{"formula": "RuO4 adsorbed on bare Ni(111)", "case": "coverage 1.20 per nm², intact", "xc": "vdW-DF2", "shortest adsorbate–surface Ru–Ni distance [Å]": 2.72}